r2SCAN gives Fe$_{4}$AlGe (C2/m) a maximum atomic magnetic moment μ$_{max}$ of 2.62 μB, a spontaneous magnetization of 1.57 T, a magnitude of the spin polarization at the Fermi level of 30 % and an energy gain of the FM state over the most stable alternative spin configuration of 88 meV per magnetic atom.

r2SCAN gives Fe$_{2}$Ga$_{3}$N$_{5}$ (Imm2) a V/N of 11.3 Å^3/atom.

HSE06+D3, of the electrons alone, at long wavelengths gives Bi2Te2Se (R-3m) a linear birefringence of 0.650 and an optical index n of 4.985.

HSE06 gives HfW$_{2}$Be$_{2}$C$_{4}$ (R$\bar{3}$m) (no spin) a V/N of 9.4 Å^3/atom.

HSE06 predicts that Na$_{2}$BeF$_{4}$ (Ama2) has a computed min. direct gap of 9.12 eV.

r2SCAN predicts that DyNiSn$_{4}$ (Cmmm) has a modulus of elasticity in shear of 33 GPa and a modulus of elasticity of 85 GPa.

r2SCAN+rVV10 predicts that trigonal BaSi2 (P-3m1) has a magnetic moment of 0.00 Bohr magnetons per atom.

r2SCAN+rVV10 gives Cs$_{6}$Ta$_{5}$ReOCl$_{2}$F$_{32}$ (P1) a modulus of elasticity in shear of 6 GPa and a modulus of elasticity of 17 GPa.

PBEsol gives Fe$_{4}$GeSi$_{3}$ (Im$\bar{3}$m) a bulk modulus B of 241 GPa.

r2SCAN+U predicts that FePd$_{9}$O$_{10}$ (P2/m) has a bulk modulus B of 175 GPa.

r2SCAN gives a CoZn$_{2}$Al$_{6}$(102) slab (I4/mmm) (no spin) a γ$_{surf}$ of 1.21 J/m^2.

r2SCAN gives NdGd$_{3}$Ge$_{4}$O$_{14}$ (R$\bar{3}$m) (temperature: 300) (remark: without scattering by spins) a lattice contribution to the thermal conductivity at 300 K, maximized over direction (Boltzmann equation, r2SCAN functional) of 4.76 W/mK, a r2SCAN-BTE orientationally averaged lattice thermal conductivity at 300 K in the isotopically pure limit of 4.46 W/mK, a lattice thermal conductivity along the a axis at 300 K from the Boltzmann transport equation with r2SCAN of 4.24 W/mK, a lattice thermal cond. κ$_{latt}$ ∥ b (T = 300 K, r2SCAN, Boltzmann eq.) of 4.24 W/mK and a c-axis lattice thermal conductivity at 300 K from the Boltzmann transport equation with r2SCAN of 4.76 W/mK.

r2SCAN predicts that Mg$_{2}$Cu$_{2}$Be$_{15}$ (R$\bar{3}$m) (spin-orbit: if heavy) has a r2SCAN square-wire resistivity ρ (w = 8 nm, T = 300 K, any SOC correction included) of 23.8 uOhm cm.

r2SCAN+rVV10 gives the (10-10) surface of Ba3P (P63/mcm) a γ$_{surf}$ of 0.25 J/m^2.

r2SCAN+rVV10 predicts that Li$_{7}$MgCu$_{4}$Ge$_{3}$Si (P$\bar{4}$2m) has a computed bandgap of 0.00 eV.

r2SCAN+rVV10 gives Cs(OF$_{2}$)(PF$_{6}$) (P2$_{1}$/c) a V/N of 15.5 Å^3/atom.

r2SCAN gives Mn$_{3}$Sn$_{2}$S$_{2}$ (R$\bar{3}$m) a density of 5.70 g/cm3, a formation energy with respect to competing phases of 239 meV per atom, a cohesive energy (E$_{coh}$) of 3.58 eV atom⁻¹ and a total DOS at the Fermi energy of 0.45 per eV per atom.

r2SCAN+rVV10 predicts that 2H-VS$_{2}$ has a magnetic moment of 0.00 Bohr magnetons per atom.

r2SCAN+rVV10 predicts that PbSeO$_{3}$ (R3m) has a modulus of elasticity in shear of 24 GPa and a modulus of elasticity of 58 GPa.

isotropic Eliashberg theory in PBEsol gives ZrB$_{12}$ (Fm$\bar{3}$m) an isotropic Eliashberg T$_{c}$ of 2.7 K. Experiment gives ZrB12 (Fm-3m) a superconducting temperature of 6.02 K.

r2SCAN predicts that TbB2C (Pbam) has a formation energy of -0.61 eV atom⁻¹.

r2SCAN+rVV10 predicts that Pd$_{4}$Cu$_{2}$AgH$_{3}$ (I4mm) has a modulus of elasticity in shear of 46 GPa and a modulus of elasticity of 126 GPa.

r2SCAN predicts that HfH$_{3}$ (Pm$\bar{3}$n) has a magnetic moment of 0.00 Bohr magnetons per atom.

r2SCAN+rVV10 predicts that BeInAsTe (R3m) has a V/N of 25.5 Å^3/atom.

r2SCAN predicts that CdGa$_{2}$SnN$_{4}$ (Pmn2$_{1}$) has a magnetic moment of 0.00 Bohr magnetons per atom.

r2SCAN predicts that PrNiPbH$_{2}$ (P6$_{3}$/mmc) has a density of 9.10 g/cm3, a formation energy with respect to competing phases of 8 meV per atom and a total DOS at the Fermi energy of 0.26 per eV per atom.

r2SCAN predicts that AgCuIn$_{2}$S$_{4}$ (I$\bar{4}$) has a bulk modulus B of 66 GPa.

r2SCAN gives Ca$_{2}$InO(OH)$_{3}$ (P2$_{1}$/m) a density of 3.30 g/cm3 and a cohesive energy (E$_{coh}$) of 4.42 eV atom⁻¹.

phonons alone in r2SCAN, at 300 K gives LiC8 (P6/mmm) a r2SCAN electron mean free path at 300 K of 40.2 nm.

HSE06 gives Tl$_{3}$PbZrTe$_{4}$I (P2$_{1}$/c) a computed min. direct gap of 0.98 eV and a computed band gap including spin-orbit coupling of 0.58 eV.

r2SCAN gives LuInN$_{2}$ (P3m1) (temperature: 300) a lattice contribution to the thermal conductivity at 300 K, maximized over direction (Boltzmann equation, r2SCAN functional) of 21.99 W/mK, a r2SCAN-BTE orientationally averaged lattice thermal conductivity at 300 K in the isotopically pure limit of 19.19 W/mK, a proportion of the scattering of heat-conducting phonons due to four-phonon processes at 300 K with the r²SCAN meta-GGA of 7 %, a mean free path above which phonons carry half of the heat at 300 K (Boltzmann transport, r²SCAN) of 39.8 nm, a lattice thermal conductivity along the a axis at 300 K from the Boltzmann transport equation with r2SCAN of 21.99 W/mK and a lattice thermal cond. κ$_{latt}$ ∥ b (T = 300 K, r2SCAN, Boltzmann eq.) of 21.99 W/mK.

HSE06 predicts that HgGa$_{2}$Si$_{6}$Se$_{2}$ (P$\bar{3}$m1) has an electron Fermi-surface complexity factor calculated with the HSE06 hybrid functional of 12.3, a smallest principal electron effective mass (HSE06) of 0.24 m_e, a maximum eigenvalue of the electron effective mass tensor at the HSE06 level of 5.27 m_e, a minimum vertical separation between the two lowest conduction bands near the CBM (HSE06) of 0.06 eV, an assured electron complexity factor (HSE06) of 12.3 and an assured electron DOS mass m$_{de}$ calculated with the HSE06 hybrid functional of 1.86 m_e.